First-principles data

Within GGA-PBEsol, GaPbV4 in P4/mmm is found to have an elastic constant C33 of 233.1 GPa, an elastic constant C44 of 98.26 GPa, a Poisson's ratio (Hill average) of 0.275, a longitudinal speed of sound in a polycrystal of 5.434 km/s, a transverse speed of sound in a polycrystal of 3.026 km/s and an elastic Debye temperature of 408.1 K.
AgCu8 in I4/mmm was studied in GGA-PBEsol, where its elastic constant C33 equals 197.7 GPa, its elastic constant C44 equals 82.78 GPa, its Poisson's ratio (Hill average) equals 0.349, its longitudinal speed of sound in a polycrystal equals 4.945 km/s, its transverse speed of sound in a polycrystal equals 2.381 km/s and its elastic Debye temperature equals 348.6 K.
Ge3LaMg4 in P4/mmm was studied in r²SCAN, where its elastic constant C33 equals 101.4 GPa, its elastic constant C44 equals 26.29 GPa, its Poisson's ratio (Hill average) equals 0.263, its longitudinal speed of sound in a polycrystal equals 4.997 km/s, its transverse speed of sound in a polycrystal equals 2.834 km/s and its elastic Debye temperature equals 335.4 K.
Pt4Zn6LiAu in I4/mmm was studied in r²SCAN, where its elastic constant C33 equals 164.5 GPa, its elastic constant C44 equals 75.39 GPa, its Poisson's ratio (Hill average) equals 0.333, its longitudinal speed of sound in a polycrystal equals 4.063 km/s, its transverse speed of sound in a polycrystal equals 2.032 km/s and its elastic Debye temperature equals 279.5 K.
GeSn4Te5 in R-3m was studied in GAM, where its elastic constant C33 equals 54.27 GPa, its elastic constant C44 equals 29.87 GPa, its Poisson's ratio (Hill average) equals 0.197, its longitudinal speed of sound in a polycrystal equals 3.317 km/s, its transverse speed of sound in a polycrystal equals 2.038 km/s and its elastic Debye temperature equals 204.7 K. When Sn0.8Ge0.2Te (alloy, NaCl type, Fm-3m) is measured, the Debye temperature is 130 K (powder, effective value for Sn atoms, cubic phase, p-type, Mössbauer recoilless fraction).
Within GFN1-xTB (tight binding), C6PbSi5 in P-4m2 is found to have an elastic constant C33 of 289.5 GPa, an elastic constant C44 of 145.2 GPa, a Poisson's ratio (Hill average) of 0.236, a longitudinal speed of sound in a polycrystal of 8.475 km/s, a transverse speed of sound in a polycrystal of 4.984 km/s and an elastic Debye temperature of 716.3 K.
Within GGA-PBEsol, GaAl3N4 in I-42m is found to have an elastic constant C33 of 283.1 GPa, an elastic constant C44 of 171.9 GPa, a Poisson's ratio (Hill average) of 0.256, a Vickers hardness (empirical estimate) of 17.46 GPa, a longitudinal speed of sound in a polycrystal of 9.373 km/s and a transverse speed of sound in a polycrystal of 5.370 km/s.
SrLaAg2As2 in P-3m1 was studied in GGA-PBEsol, where its elastic constant C33 equals 73.65 GPa, its elastic constant C44 equals 33.99 GPa, its Poisson's ratio (Hill average) equals 0.274, its longitudinal speed of sound in a polycrystal equals 4.048 km/s, its transverse speed of sound in a polycrystal equals 2.259 km/s and its elastic Debye temperature equals 261.0 K.